alpha-alumina (space group No. 167), sulfur on the oxygen site, charge +1, spin 1/2, about C2 symmetry, nucleus: O with 4 Al at 1.87 to 2.00 Å, 2.67 Å from the atom with the most spin, mean of 2 alike by hybrid DFT (HSE06) (remark: this charge is never the stable one) → Np↑ − Np↓ in the atom's PAW sphere 0.034 electrons